With HSE06, we obtain for Be2Zn3SSe4 (I-4m2) a calculated smallest direct gap of 2.994 eV.